DFT (r2SCAN) gives the (001) surface of LaPd4Ge2 in P42/mnm (5.9 Å film) a density of states within about 0.2 eV of the Fermi level of 0.786 states/eV per atom.
AM05 gives the (110) surface of Ti2CoGa in P4/mmm (7.8 Å film) a density of states within about 0.2 eV of the Fermi level of 1.044 states/eV per atom.
DFT (PBEsol) predicts that the (010) surface plane of Hf2N in Pnnm, #58 (10.9 Å film) has a density of states within about 0.2 eV of the Fermi level of 0.756 states/eV per atom.
DFT (r2SCAN) predicts that the (001) surface plane of PdAuBi4 in P21/c, #14 (10.2 Å film) has a density of states within about 0.2 eV of the Fermi level of 0.416 states/eV per atom.
BEEF-vdW predicts that the (110) surface plane of Ir2CuZn in P4mm, #99 (3.8 Å film) has a density of states within about 0.2 eV of the Fermi level of 1.219 states/eV per atom.
hybrid DFT (HSE06) gives the (001) surface of SrMg2Ag in Cmcm (12.6 Å film) a density of states within about 0.2 eV of the Fermi level of 0.460 states/eV per atom.
hybrid DFT (HSE06) gives the (110) surface plane of Hf5Rh4Zn in P4/mmm, #123 (9.3 Å film) a density of states within about 0.2 eV of the Fermi level of 0.428 states/eV per atom.
r2SCAN+D3(BJ) gives a 2D slab of NbMoSe3Te in Pmn21, #31 (1 layer) a density of states within about 0.2 eV of the Fermi level of 0.761 states/eV per atom.
DFT (PBEsol) predicts that the (010) surface plane of YbFeGe in C2/m, #12 (6.1 Å film) (remark: doubtful) has a density of states within about 0.2 eV of the Fermi level of 1.632 states/eV per atom.
DFT (r2SCAN) predicts that the (11-20) surface plane of CaScB4 in P6/mmm, #191 (9.5 Å film) has a density of states within about 0.2 eV of the Fermi level of 0.223 states/eV per atom.
DFT (r2SCAN) gives the (100) surface plane of IrPd3 in I4/mmm, #139 (5.8 Å film) a density of states within about 0.2 eV of the Fermi level of 1.693 states/eV per atom.
DFT-LDA gives the (010) surface plane of Sc3In2Se6 in C2/m, #12 (11.5 Å film) a density of states within about 0.2 eV of the Fermi level of 0.304 states/eV per atom.
vdW-DF-cx gives the (110) surface plane of Ni3Cu in P4/mmm, #123 (7.0 Å film) a density of states within about 0.2 eV of the Fermi level of 1.632 states/eV per atom, a spin polarisation near the Fermi level of -72.42 % and a largest spin moment on one atom of 0.683 μB.
HISS gives the (0001) surface plane of Co2Sn3 in P63/mmc, #194 (18.9 Å film) a density of states within about 0.2 eV of the Fermi level of 0.352 states/eV per atom.
DFT-LDA predicts that the (010) surface plane of Ir2Pt in Cmcm, #63 (11.6 Å film) has a density of states within about 0.2 eV of the Fermi level of 1.133 states/eV per atom.
DFT (PBEsol) gives a (001) film of CaRuO3 (about 8 Å thick) (remark: doubtful) a density of states within about 0.2 eV of the Fermi level of 0.540 states/eV per atom, a spin polarisation near the Fermi level of -17.91 % and a largest spin moment on one atom of 1.026 μB.
DFT (r2SCAN) predicts that the (11-20) surface plane of TaMoSi2C4 in P3m1, #156 (4.7 Å film) has a density of states within about 0.2 eV of the Fermi level of 0.248 states/eV per atom.
BEEF-vdW predicts that CaLaZn in I4mm, #107 has a density of states within about 0.2 eV of the Fermi level of 0.925 states/eV per atom and a mean Fermi velocity of 2.578 10⁵ m/s.
DFT (r2SCAN) predicts that a thin (100)-oriented layer of CaFeC (about 12 Å thick (on the ordered crystal's own axes), with Cd for the outermost Ca) has a density of states within about 0.2 eV of the Fermi level of 0.477 states/eV per atom.
DFT (r2SCAN) predicts that Mo3Ag in Cmmm, #65 has a density of states within about 0.2 eV of the Fermi level of 0.634 states/eV per atom and a mean Fermi velocity of 5.976 10⁵ m/s.
DFT (PBEsol) gives a thin (10-11)-oriented layer of Cr2Pd2C (about 7 Å thick (on the ordered crystal's own axes)) (remark: doubtful) a density of states within about 0.2 eV of the Fermi level of 1.003 states/eV per atom, a spin polarisation near the Fermi level of 12.40 % and a largest spin moment on one atom of 1.665 μB.
hybrid DFT (HSE06) gives the (10-10) surface plane of Ti2Cu3Al in P63/mmc, #194 (12.8 Å film) a density of states within about 0.2 eV of the Fermi level of 0.408 states/eV per atom, a spin polarisation near the Fermi level of 11.95 % and a largest spin moment on one atom of 1.444 μB.
DFT (r2SCAN) predicts that the (110) surface of ScHf4Rh5 in P4/mmm (6.9 Å film) has a density of states within about 0.2 eV of the Fermi level of 0.579 states/eV per atom.
optB88-vdW predicts that the (010) surface plane of Sc6Au5Ga in Cmmm, #65 (14.3 Å film) (remark: doubtful) has a density of states within about 0.2 eV of the Fermi level of 0.707 states/eV per atom.